{"formula": "AlN", "case": "scandium-beryllium pair (Sc_Al–Be_Al), charge +1, spin 1, about C1 symmetry, nucleus: Al with 4 N at 1.85 to 1.94 Å, 3.81 Å from the atom with the most spin", "xc": "PBEsol on HSE06 geometries", "remark": "not a gapped ground state in this method", "²⁷Al CQ [MHz]": 6.15, "Voronoi atomic spin population ρ [electrons]": 0.001}
{"formula": "corundum (Al2O3)", "case": "substitutional niobium on the aluminum site (Nb_Al), charge 0, spin 1, about C3 symmetry, nucleus: Al with 6 O at 1.84 to 1.97 Å, 2.86 Å from the atom with the most spin, mean of 3 alike", "xc": "PBEsol on HSE06 geometries", "²⁷Al CQ [MHz]": -2.06, "Voronoi atomic spin population ρ [electrons]": 0.007}